First-principles data

Q: What does r2SCAN give for a neutral cadmium vacancy in chalcopyrite cadmium tin arsenide (32-atom simulation cell)?
A: The mean radial displacement of the defect's first coordination shell (positive outward) is -0.307 Å and the max. displacement of host atoms is 0.322 Å.

Q: What does HSE06@PBE give for trigonal AlGa4InN6 (space group No. 156)?
A: The computed largest spacing between adjacent energy levels near the Fermi level is 1.856 eV and the computed gap between the highest occupied and lowest unoccupied levels is 1.856 eV.

Q: What does MACE-MPA-0 (machine-learned potential) give for monoclinic Al3GaTi2Zr2 (space group No. 10)?
A: The VRH shear modulus G is 61.27 GPa, the E_VRH is 155.5 GPa, the maximum phonon frequency at Γ (simulation cell) is 301.2 1/cm and the excess enthalpy over a mechanical mixture of Pmmm Ti4GaAl3 and Pmmm Zr4GaAl3 is 42.45 meV/atom.

Q: What does PBE give for orthorhombic PdPtSi2 (space group No. 26) (at a (001) biaxial strain of -2%, indices referred to the ordered structure's axes)?
A: The lattice constant a is 3.487 Å, the b-axis lattice constant is 5.977 Å and the lattice parameter c is 5.736 Å.

Task: estimate the PBE result for a sheet of GeC.
Answer: conduction band minimum below the vacuum level 2.76 eV

Task: estimate the r2SCAN+D4 result for a neutral gallium vacancy (site 2 of 5) in monoclinic Ga5InN6 (space group No. 6) (24-atom simulation cell).
Answer: total spin magnetic moment of the cell 3 μB and maximum atom-resolved spin moment 0.527 μB

Q: What does PBEsol give for the (110) surface of AgCu3O2 (space group Cmce) (4.4 Å film) (remark: doubtful: the cells may differ in a second way, such as a distortion that only some of them made, so their differences needn't come from the stated change)?
A: The conduction band minimum below the vacuum level is 4.48 eV.

Measurements on TiC (Fm-3m) find a mean surface energy of 1.19 J/m² (polycrystal).
Q: What does PBE give for the (110) surface of rock-salt TiC (space group Fm-3m) (9.1 Å film) (remark: doubtful: it includes the strain energy of another functional's geometry)?
A: The E_surf is 3.63 J/m2.

Task: estimate the r2SCAN result for WC-type molybdenum monocarbide.
Answer: density of states within about 0.2 eV of the Fermi energy 0.193 states/eV per atom and avg. Fermi velocity vF 5.959 10⁵ m/s

Q: What does LDA give for a neutral oxygen vacancy in tetragonal Ti2LiO4 (space group No. 141) (28-atom host supercell, chemical potentials taken from the elemental phases) (remark: doubtful: it includes the strain energy of another functional's geometry)?
A: The E_form is 6.83 eV.

Q: What does MACE-MPA-0+D3(BJ) (machine-learned potential) give for the (11-20) surface of CdMgTe2 (space group P3m1) (7.0 Å film)?
A: The E_surf is 0.38 J/m2.

Measurements on In2O3 (Ia-3) find an ionisation energy of 8.15 eV.
Task: estimate the PBEsol result for the corundum-type indium(III) oxide (0001) surface (7.3-Å-thick slab).
Answer: ionization potential (IP) 6.77 eV

Q: What does r2SCAN+D3(BJ) give for rhombohedral ordered Sn0.5Ge0.25Si0.25 (space group No. 160) (remark: doubtful: it includes the strain energy of another functional's geometry)?
A: The formation energy is 0.10 eV atom⁻¹.

Q: What does PBE give for Ir substituting for Co (site 1 of 3) in RuCo5Al6 (space group P4/mmm) (1 in 10)?
A: The lattice constant a is 4.100 Å, the lattice parameter c is 8.679 Å, the average nearest-neighbor distance at the 8-coordinate dopant site is 2.548 Å and the per-atom volume change ΔV/V0 is 1.664 %.

Task: estimate the MACE-MPA-0 (machine-learned potential) result for the orthorhombic IrRu2 (100) surface (space group No. 71) (6.8-Å-thick slab).
Answer: E_surf 2.95 J/m2

Q: What does PBE give for a two-dimensional crystal of trigonal WSSe (space group No. 164) (N = 2 layers)?
A: The ionization potential (IP) is 4.48 eV.

Task: estimate the r2SCAN result for the tetragonal BiMgK (100) surface (space group No. 129) (9.7-Å-thick slab).
Answer: ⟨dNN⟩ 3.114 Å, slab thickness between the outermost nuclei 7.533 Å and smallest interatomic separation 2.826 Å

Q: What does PET-OMat-S (machine-learned potential) give for tetragonal CuAl (space group No. 123) (remark: doubtful: the cell and its end members may not have kept one structure)?
A: The mixing enthalpy (reference states: Al and Cu, both in space group Fm-3m) is -169.3 meV/atom.

Task: estimate the PBE result for the AuCu3-type Pd3Mg (111) surface (6.8-Å-thick slab).
Answer: computed bandgap energy 0.00 eV

Task: estimate the PBEsol result for cubic Ba2NaO6Cl (space group No. 225) (remark: doubtful).
Answer: hole effective mass mh* harmonically averaged over directions 1.885 m_e

Q: What does PBEsol give for tin replacing aluminum in wurtzite aluminum nitride (space group No. 186) (substitution level 1/18)?
A: The lattice constant a is 3.137 Å, the lattice parameter c is 5.061 Å, the average nearest-neighbor distance at the 4-coordinate dopant site is 2.153 Å and the per-atom volume change ΔV/V0 is 3.091 %.

Task: estimate the optB88-vdW result for a two-dimensional crystal of orthorhombic ScHO2 (space group No. 36) (N = 3 layers).
Answer: conduction band minimum below the vacuum level 1.12 eV

Q: What does RPBE+D3 give for orthorhombic Ba4KCsAs2Br4 (space group No. 44) (remark: doubtful)?
A: The hole effective mass mh* harmonically averaged over directions is 2.283 m_e.

Q: What does PBE give for LaYCl6 (space group P-6) (remark: doubtful)?
A: The hole effective mass mh* harmonically averaged over directions is 1.802 m_e.